DFT results

Cd2HgS2Se in R3m
functional: HSE06
energy of formation: -0.61 eV per atom

PdSrAs in P6_3/mmc, on the lattice of SrPdP
functional: optB88-vdW
lowest optical phonon at the zone centre (negative if imaginary): 54.94 cm⁻¹